First-principles data

Within r²SCAN, an O atom (bonded to 2 Ga and 1 Zn; to 1 In, 1 Ga and 1 Zn without the defect; 2.76 Å from the defect) at interstitial H (charge -1; as a hydroxyl; nearest metals Zn at 2.3 Å, Ga at 2.3 Å, In at 2.6 Å, Ga at 2.7 Å and Ga at 3.2 Å) in InGaZnO₄ in the amorphous phase (remark: such values missed their lab check; a learned potential made the glass; it may ionize in a larger cell; metals trap two of the electrons, and in HSE06 such forms are almost never as stable as charge +1; includes a lasting rearrangement of the glass) is found to have a ¹⁷O quadrupole coupling constant (C_Q) of 4.71 MHz and an EFG asymmetry parameter η of 0.59.
Within r²SCAN, an O atom (bonded to 1 Ga and 2 Zn; 3.25 Å from the defect) at an O vacancy (charge +2; the missing O was bonded to 1 In, 1 Ga and 2 Zn; nearest metals Zn at 1.8 Å, In at 2.3 Å, Zn at 2.5 Å, Zn at 3.0 Å and Ga at 3.1 Å) in amorphous 1:1:2 indium-gallium-zinc oxide (remark: such values missed their lab check; a learned potential made the glass; includes a lasting rearrangement of the glass) is found to have a ¹⁷O quadrupole coupling constant (C_Q) of 4.42 MHz and an EFG asymmetry parameter η of 0.47.
An O atom (bonded to 2 In and 1 Zn; 3.44 Å from the defect) at an O vacancy (charge +2; the missing O was bonded to 1 In and 3 Zn; nearest metals Zn at 1.8 Å, Zn at 2.7 Å, In at 3.1 Å, Zn at 3.5 Å and Ga at 3.6 Å) in amorphous In-Ga-Zn oxide (In:Ga:Zn = 2:1:2) was studied in r²SCAN (remark: such values missed their lab check; a learned potential made the glass; includes a lasting rearrangement of the glass; the sign means little, as η is near 1), where its ¹⁷O quadrupole coupling constant (C_Q) equals -2.50 MHz and its EFG asymmetry parameter η equals 0.90.
Within LAK on r2SCAN geometries, an O atom (bonded to 4 In; to 3 In without the defect; 3.96 Å from the defect) at an O vacancy (charge +2; the missing O was bonded to 2 In and 1 Zn; nearest metals Zn at 2.2 Å, In at 2.3 Å, In at 2.7 Å, Zn at 3.2 Å and In at 3.3 Å) in amorphous 5:1:3 indium-gallium-zinc oxide (remark: such values missed their lab check; a learned potential made the glass) is found to have a ¹⁷O quadrupole coupling constant (C_Q) of 1.74 MHz.
Within r²SCAN, an O atom (bonded to 3 Ga at 1.81 to 2.01 Å) in amorphous Ga-Zn oxide (Ga:Zn = 5:1) (defect-free, quenched sample 1) (remark: such values missed their lab check; a learned potential made the glass) is found to have a ¹⁷O quadrupole coupling constant (C_Q) of 5.76 MHz and an EFG asymmetry parameter η of 0.75.
An O atom (bonded to 1 In, 1 Ga and 2 Zn; 3.80 Å from the defect) at interstitial H (charge +1; as a hydroxyl; nearest metals Ga at 2.4 Å, Zn at 2.5 Å, In at 2.5 Å, Zn at 2.7 Å and In at 2.7 Å) in amorphous 4:2:3 indium-gallium-zinc oxide was studied in HSE06 on r2SCAN geometries (remark: such values missed their lab check; a learned potential made the glass), where its ¹⁷O quadrupole coupling constant (C_Q) equals 2.60 MHz.
Within HSE06 on r2SCAN geometries, an O atom (bonded to 1 In, 1 Ga and 1 Zn at 1.86 to 2.11 Å) in amorphous 2:2:1 indium-gallium-zinc oxide (pristine, quenched model 2) (remark: such values missed their lab check; a learned potential made the glass) is found to have a ¹⁷O quadrupole coupling constant (C_Q) of 4.95 MHz.
An O atom (bonded to 3 In; 3.51 Å from the defect) at an O vacancy holding two H (charge +2; as one H on metal and a hydroxyl; the missing O was bonded to 3 In; nearest metals In at 1.9 Å, In at 2.1 Å, In at 2.3 Å, In at 3.1 Å and Ga at 3.3 Å) in amorphous 2:1:1 indium-gallium-zinc oxide was studied in LAK on r2SCAN geometries (remark: such values missed their lab check; a learned potential made the glass), where its ¹⁷O quadrupole coupling constant (C_Q) equals 2.69 MHz.
An O atom (bonded to 4 Ga; 3.23 Å from the defect) at an O vacancy (charge 0; the missing O was bonded to 3 Ga; nearest metals Ga at 1.5 Å, Ga at 1.7 Å, Ga at 2.3 Å, Ga at 3.1 Å and Zn at 3.1 Å) in amorphous 1:4:1 indium-gallium-zinc oxide was studied in r²SCAN (remark: such values missed their lab check; a learned potential made the glass), where its ¹⁷O quadrupole coupling constant (C_Q) equals -3.11 MHz and its EFG asymmetry parameter η equals 0.21.
An O atom (bonded to 4 In; 2.86 Å from the defect) at an O vacancy (charge +2; the missing O was bonded to 3 In; nearest metals In at 2.0 Å, In at 2.3 Å, In at 2.7 Å, In at 3.2 Å and In at 3.3 Å) in a-InZnO (In:Zn = 5:1) was studied in HSE06 on r2SCAN geometries (remark: such values missed their lab check; a learned potential made the glass), where its ¹⁷O quadrupole coupling constant (C_Q) equals -1.59 MHz.
An O atom (bonded to 2 In, 1 Ga and 1 Zn; 2.43 Å from the defect) at an O vacancy holding one H (charge -1; as H on metal; the missing O was bonded to 2 In and 2 Ga; nearest metals In at 2.0 Å, In at 2.3 Å, Ga at 2.3 Å, Ga at 2.3 Å and In at 2.9 Å) in amorphous 3:2:1 indium-gallium-zinc oxide was studied in HSE06 on r2SCAN geometries (remark: such values missed their lab check; a learned potential made the glass; it may ionize in a larger cell; metals trap two of the electrons, and in HSE06 such forms are almost never as stable as charge +1), where its ¹⁷O quadrupole coupling constant (C_Q) equals -3.15 MHz.
An O atom (bonded to 2 In and 1 Ga at 1.84 to 2.26 Å) in amorphous In-Ga-Zn oxide (In:Ga:Zn = 10:1:1) (defect-free, quenched sample 4) was studied in HSE06 on r2SCAN geometries (remark: such values missed their lab check; a learned potential made the glass), where its ¹⁷O quadrupole coupling constant (C_Q) equals 5.66 MHz.
Within HSE06 on r2SCAN geometries, an O atom (bonded to 2 In and 2 Zn; 3.62 Å from the defect) at an O vacancy (charge 0; the missing O was bonded to 1 In and 3 Zn; nearest metals In at 1.3 Å, Zn at 1.7 Å, Zn at 2.4 Å, Zn at 2.6 Å and Zn at 3.5 Å) in a-InZnO (In:Zn = 1:2) (remark: such values missed their lab check; a learned potential made the glass) is found to have a ¹⁷O quadrupole coupling constant (C_Q) of -2.33 MHz.
Within r²SCAN, an O atom (bonded to 1 In and 3 Ga at 1.92 to 2.26 Å) in amorphous 1:2:1 indium-gallium-zinc oxide (pristine, quenched model 1) (remark: such values missed their lab check; a learned potential made the glass) is found to have a ¹⁷O quadrupole coupling constant (C_Q) of 2.04 MHz and an EFG asymmetry parameter η of 0.80.
Within LAK on r2SCAN geometries, an O atom (bonded to 1 Ga and 2 Zn; 2.79 Å from the defect) at an O vacancy holding one H (charge -1; as H on metal; the missing O was bonded to 2 Ga and 1 Zn; nearest metals Ga at 1.6 Å, Ga at 1.7 Å, Zn at 2.1 Å, Zn at 2.6 Å and Zn at 3.5 Å) in a-GaZnO (Ga:Zn = 1:2) (remark: such values missed their lab check; a learned potential made the glass; metals trap two of the electrons, and in HSE06 such forms are almost never as stable as charge +1) is found to have a ¹⁷O quadrupole coupling constant (C_Q) of 4.43 MHz.
An O atom (bonded to 2 Ga and 2 Zn; to 1 Ga and 2 Zn without the defect; 3.86 Å from the defect) at an O vacancy (charge +2; the missing O was bonded to 1 Ga and 3 Zn; nearest metals Ga at 2.1 Å, Zn at 2.2 Å, Zn at 2.2 Å, Zn at 2.2 Å and Ga at 3.0 Å) in a-GaZnO (Ga:Zn = 1:1) was studied in r²SCAN (remark: such values missed their lab check; a learned potential made the glass; includes a lasting rearrangement of the glass), where its ¹⁷O quadrupole coupling constant (C_Q) equals -3.35 MHz and its EFG asymmetry parameter η equals 0.14.
Within HSE06 on r2SCAN geometries, an O atom (bonded to 1 Ga and 3 Zn at 1.91 to 2.13 Å) in amorphous 1:1:4 indium-gallium-zinc oxide (pristine, quenched model 4) (remark: such values missed their lab check; a learned potential made the glass) is found to have a ¹⁷O quadrupole coupling constant (C_Q) of 3.13 MHz.
An O atom (bonded to 2 In, 1 Ga and 1 Zn; 2.67 Å from the defect) at an O vacancy holding two H (charge 0; as two H on metals; the missing O was bonded to 2 In and 1 Ga; nearest metals In at 1.8 Å, Ga at 2.1 Å, In at 2.4 Å, Ga at 3.1 Å and Zn at 3.4 Å) in amorphous 3:1:2 indium-gallium-zinc oxide was studied in HSE06 on r2SCAN geometries (remark: such values missed their lab check; a learned potential made the glass; includes a lasting rearrangement of the glass), where its ¹⁷O quadrupole coupling constant (C_Q) equals -2.28 MHz.
An O atom (bonded to 4 In; 2.68 Å from the defect) at an O vacancy holding two H (charge 0; as two H on metals; the missing O was bonded to 4 In; nearest metals In at 2.0 Å, In at 2.2 Å, In at 2.3 Å, In at 2.6 Å and In at 3.7 Å) in amorphous In2O3 was studied in LAK on r2SCAN geometries (remark: such values missed their lab check; a learned potential made the glass), where its ¹⁷O quadrupole coupling constant (C_Q) equals 2.97 MHz.
An O atom (bonded to 2 In and 2 Ga; 3.83 Å from the defect) at interstitial H (charge +1; as a hydroxyl; nearest metals Ga at 2.3 Å, Ga at 2.4 Å, Ga at 2.5 Å, In at 3.1 Å and In at 3.2 Å) in a-InGaO (In:Ga = 1:5) was studied in LAK on r2SCAN geometries (remark: such values missed their lab check; a learned potential made the glass), where its ¹⁷O quadrupole coupling constant (C_Q) equals -2.48 MHz.
Within r²SCAN, an O atom (bonded to 2 In and 1 Ga; 2.71 Å from the defect) at an O vacancy holding one H (charge +1; as H on metal; the missing O was bonded to 1 In and 2 Ga; nearest metals Ga at 1.8 Å, Ga at 2.2 Å, In at 2.5 Å, Ga at 2.8 Å and In at 3.6 Å) in a-InGaO (In:Ga = 1:1) (remark: such values missed their lab check; a learned potential made the glass) is found to have a ¹⁷O quadrupole coupling constant (C_Q) of 5.28 MHz and an EFG asymmetry parameter η of 0.53.
Within LAK on r2SCAN geometries, an O atom (of a hydroxyl; neighbours Ga at 1.91 Å (which has 5 O), Ga at 1.95 Å (5 O); H at 0.978 Å; 0.98 Å from the defect) at interstitial H (charge +1; as a hydroxyl; nearest metals Ga at 2.4 Å, In at 2.5 Å, Ga at 2.5 Å, In at 2.6 Å and In at 3.3 Å) in a-InGaO (In:Ga = 3:1) (remark: such values missed their lab check; a learned potential made the glass; the sign means little, as η is near 1) is found to have a ¹⁷O quadrupole coupling constant (C_Q) of 6.49 MHz and an EFG asymmetry parameter η of 0.91.
Within r²SCAN, an O atom (bonded to 4 Zn; 3.93 Å from the defect) at interstitial H (charge -1; as a hydroxyl; nearest metals Zn at 2.3 Å, Zn at 2.3 Å, Zn at 2.6 Å, Zn at 2.7 Å and Zn at 2.9 Å) in a-InZnO (In:Zn = 1:5) (remark: such values missed their lab check; a learned potential made the glass; it may ionize in a larger cell; metals trap two of the electrons, and in HSE06 such forms are almost never as stable as charge +1) is found to have a ¹⁷O quadrupole coupling constant (C_Q) of -1.75 MHz and an EFG asymmetry parameter η of 0.74.
Within LAK on r2SCAN geometries, an O atom (bonded to 3 Ga; 3.79 Å from the defect) at an O vacancy (charge +2; the missing O was bonded to 4 Ga; nearest metals Ga at 2.1 Å, Ga at 2.1 Å, Ga at 2.1 Å, Ga at 2.2 Å and Ga at 3.3 Å) in amorphous In-Ga oxide (In:Ga = 1:2) (remark: such values missed their lab check; a learned potential made the glass) is found to have a ¹⁷O quadrupole coupling constant (C_Q) of 5.68 MHz.
Within LAK on r2SCAN geometries, an O atom (bonded to 2 Ga and 2 Zn; 3.97 Å from the defect) at interstitial H (charge +1; as a hydroxyl; nearest metals Ga at 2.4 Å, In at 2.4 Å, Zn at 2.5 Å, Ga at 2.6 Å and Ga at 2.9 Å) in amorphous 2:3:1 indium-gallium-zinc oxide (remark: such values missed their lab check; a learned potential made the glass) is found to have a ¹⁷O quadrupole coupling constant (C_Q) of 3.57 MHz.
An O atom (bonded to 1 In, 1 Ga and 1 Zn; 2.63 Å from the defect) at an O vacancy holding one H (charge -1; as H on metal; the missing O was bonded to 1 In, 1 Ga and 2 Zn; nearest metals Zn at 1.4 Å, Ga at 1.6 Å, Zn at 2.3 Å, In at 2.4 Å and Ga at 3.4 Å) in amorphous In-Ga-Zn oxide (In:Ga:Zn = 1:3:2) was studied in r²SCAN (remark: such values missed their lab check; a learned potential made the glass; it may ionize in a larger cell; metals trap two of the electrons, and in HSE06 such forms are almost never as stable as charge +1), where its ¹⁷O quadrupole coupling constant (C_Q) equals 5.58 MHz and its EFG asymmetry parameter η equals 0.72.
An O atom (bonded to 1 In, 1 Ga and 2 Zn; 3.75 Å from the defect) at interstitial H (charge +1; as a hydroxyl; nearest metals Zn at 2.5 Å, Zn at 2.5 Å, In at 2.7 Å, Zn at 2.7 Å and In at 3.0 Å) in amorphous In-Ga-Zn oxide (In:Ga:Zn = 2:1:3) was studied in LAK on r2SCAN geometries (remark: such values missed their lab check; a learned potential made the glass), where its ¹⁷O quadrupole coupling constant (C_Q) equals 2.18 MHz.
An O atom (bonded to 1 In and 3 Zn; 2.78 Å from the defect) at an O vacancy (charge 0; the missing O was bonded to 1 In and 3 Zn; nearest metals Zn at 1.4 Å, Zn at 1.8 Å, In at 2.0 Å, Zn at 2.5 Å and Zn at 3.1 Å) in a-InZnO (In:Zn = 1:3) was studied in LAK on r2SCAN geometries (remark: such values missed their lab check; a learned potential made the glass; the structure isn't a minimum in HSE06), where its ¹⁷O quadrupole coupling constant (C_Q) equals 1.89 MHz.
An O atom (bonded to 3 In and 1 Zn; 2.64 Å from the defect) at interstitial H (charge -1; as H on metal; nearest metals Zn at 1.7 Å, In at 2.3 Å, In at 2.4 Å, In at 2.5 Å and In at 3.0 Å) in amorphous 4:1:1 indium-gallium-zinc oxide was studied in r²SCAN (remark: such values missed their lab check; a learned potential made the glass; usually not the lowest form at this charge; includes a lasting rearrangement of the glass), where its ¹⁷O quadrupole coupling constant (C_Q) equals 3.43 MHz and its EFG asymmetry parameter η equals 0.25.